Compound	Case	Theory	Closest nonbonded contact between adsorbate O and surface H [angstrom]	Largest Δd(O-O) on adsorption [angstrom]
O2 adsorbate on α-quartz SiO2(10-10), vicinal silanol density 7.6 nm⁻²	coverage 0.76 per nm², intact	r2SCAN+rVV10	2.62	0.000